Calculated properties

Task: estimate the r2SCAN result for MgAlON (Pca2₁) (remark: without LO-TO splitting).
Answer: highest phonon wavenumber at q = 0 (without LO–TO splitting) 770 cm-1

Task: estimate the r²SCAN + spin-orbit coupling result for AuSbF₆ (Fm3̄m) (remark: The undoped crystal's own electrons and holes change the coefficient by 10 μV/K or more up to 10²⁰ per cm³ at 600 K and up to 10²⁰ at 900 K, and the second set's often at heavier doping and lower temperature too. Those values, of which some even have their sign reversed, hang on the gap, and on giving electrons and holes the same relaxation time. r2SCAN usually makes a gap too narrow. HSE06 gives these bands a gap of 1.70 eV).
Answer: S (undoped, τ ∝ 1/DOS, 300 K) -697 μV/K, S (undoped, τ ∝ 1/DOS, 600 K) -339 μV/K and S (undoped, τ ∝ 1/DOS, 900 K) -231 μV/K

Q: What does r2SCAN give for SrCuSi4O10 (P4/ncc)?
A: The dω/dP of the highest-frequency phonon is 7.5 cm-1/GPa, the Grueneisen coefficient of the highest-lying vibrational mode is 0.55, the smallest Gruneisen parameter of phonon modes at 50 cm-1 and above is -15.1 and the bulk modulus B is 96 GPa.

Task: estimate the r2SCAN result for magnesium titanate (P1̄) (at a temperature of 300 K).
Answer: median mean free path (MFP) of heat-conducting phonons 58 nm, median group speed of heat-conducting phonon modes 3.7 km/s and median lifetime of heat-carrying phonons 14 ps